{"formula": "Hg2Zn5Te7", "sg": "I-4m2", "case": "neutral Te antisite on the Zn site (Te_Zn) (site 2 of 3), 28-atom supercell", "xc": "DFT (PBEsol)", "calculated HOMO-LUMO gap [eV]": 0.161}
{"formula": "CrVMoO7", "sg": "P-1", "case": "Sn-on-Cr substitution (Sn_Cr), 1 of 4 replaced", "xc": "DFT (PBEsol)", "calculated HOMO-LUMO gap [eV]": 0.000}
{"formula": "BaSi2", "sg": "P4332", "case": "Mn substituting for Si, 1 in 16", "xc": "PBEsol+SOC", "remark": "doubtful: the moment doesn't fit the electron count, so bands are partly filled on this k-mesh", "calculated HOMO-LUMO gap [eV]": 0.000}
{"formula": "Pb4Sn2S3Se3", "sg": "Pmm2", "case": "Bi-on-Sn substitution (Bi_Sn) (next to 4 S and 2 Se), 1 of 4 replaced", "xc": "r2SCAN+SOC", "calculated HOMO-LUMO gap [eV]": 0.000}
{"formula": "K5CoSeO2", "sg": "P4/mmm", "case": "neutral Co vacancy (V_Co), 36-atom supercell", "xc": "r2SCAN50", "calculated HOMO-LUMO gap [eV]": 2.747, "total spin moment ms of the cell [μB]": 7, "highest spin magnetic moment among all atomic sites [μB]": 2.095}
{"formula": "antifluorite Mg2Ge", "case": "P-on-Mg substitution (P_Mg), 1 of 16 replaced", "xc": "DFT-LDA", "calculated HOMO-LUMO gap [eV]": 0.000}
{"formula": "SiCl2", "sg": "Pnma", "case": "P-on-Si substitution (P_Si), 1 of 8 replaced", "xc": "HSE06+D3(BJ)", "calculated HOMO-LUMO gap [eV]": 0.000}
{"formula": "ordered InAs0.875Sb0.125", "sg": "R3", "case": "Si-on-As substitution (Si_As) (site 3 of 3), 1 of 14 replaced", "xc": "WC", "calculated HOMO-LUMO gap [eV]": 0.000}
{"formula": "SnGe2SSe2", "sg": "P3m1", "case": "neutral Sn-on-S antisite (next to 3 Ge and 3 Sn), 36-atom cell", "xc": "HSE06 hybrid DFT", "calculated HOMO-LUMO gap [eV]": 0.000}
{"formula": "HgAl2SeTe3", "sg": "P1", "case": "Sb-on-Se substitution (Sb_Se), 1 of 5 replaced", "xc": "DFT (PBEsol)", "calculated HOMO-LUMO gap [eV]": 0.000}
{"formula": "Sr2LaInTe4", "sg": "P2/m", "case": "neutral In vacancy (V_In), 32-atom supercell", "xc": "DFT (PBEsol)", "calculated HOMO-LUMO gap [eV]": 0.000}
{"formula": "B8N3P4As", "sg": "Pmm2", "case": "Ge-on-B substitution (Ge_B) (site 1 of 6), 1 of 32 replaced", "xc": "r2SCAN+rVV10", "calculated HOMO-LUMO gap [eV]": 0.087}
{"formula": "WAlO4", "sg": "C2/m", "case": "vanadium-on-Al substitution, 1 of 8 replaced", "xc": "DFT (PBEsol)", "calculated HOMO-LUMO gap [eV]": 0.028}
{"formula": "In3GaAs3Sb", "sg": "Pm", "xc": "SOGGA", "calculated HOMO-LUMO gap [eV]": 0.000}
{"formula": "ordered In0.75Al0.25As", "sg": "Cm", "case": "neutral In antisite on the As site (In_As) (site 4 of 8), 48-atom supercell", "xc": "DFT (PBEsol)", "remark": "doubtful: it relaxed to a cell whose proportions differ from the given one's by over 8%", "calculated HOMO-LUMO gap [eV]": 0.000}
{"formula": "ordered Sn0.1Si0.9", "sg": "Cm", "case": "Al-on-Si substitution (Al_Si) (site 4 of 5), 1 of 45 replaced", "xc": "GFN1-xTB (tight binding)", "calculated HOMO-LUMO gap [eV]": 0.000}
{"formula": "distorted-rutile NbO2", "sg": "I4_1/a", "case": "neutral Nb vacancy (V_Nb) (site 1 of 2), 48-atom supercell", "xc": "MS2", "calculated HOMO-LUMO gap [eV]": 0.000}
{"formula": "KNaCd2Sb2", "sg": "P-3m1", "case": "Sr-on-K substitution (Sr_K), 1 of 4 replaced", "xc": "HSE06 hybrid DFT", "calculated HOMO-LUMO gap [eV]": 0.000}
{"formula": "B-Nb2O5", "case": "Ga-on-Nb substitution (Ga_Nb), 1 of 8 replaced", "xc": "r2SCAN+rVV10", "calculated HOMO-LUMO gap [eV]": 1.026}
{"formula": "CaTl2O4", "sg": "Cmcm", "case": "Pb-on-Tl substitution (Pb_Tl), 1 of 12 replaced", "xc": "DFT-LDA", "calculated HOMO-LUMO gap [eV]": 0.000}
{"formula": "RbAgHgSe2", "sg": "C2/m", "case": "Cd substituting for Ag, 1 in 6", "xc": "DFT-LDA", "calculated HOMO-LUMO gap [eV]": 0.000}
{"formula": "GaAlS3", "sg": "R32", "case": "Sb substituting for S (site 1 of 2), 1 in 24", "xc": "DFT (PBEsol)", "calculated HOMO-LUMO gap [eV]": 0.080}
{"formula": "In2GaAl3Sb6", "sg": "P-4m2", "case": "neutral native Al interstitial (Al_i), 24-atom supercell", "xc": "r2SCAN meta-GGA", "calculated HOMO-LUMO gap [eV]": 0.000}
{"formula": "CsScHgF6", "sg": "P312", "case": "neutral H interstitial (H_i), 27-atom supercell", "xc": "evGW@r2SCAN", "calculated HOMO-LUMO gap [eV]": 4.425}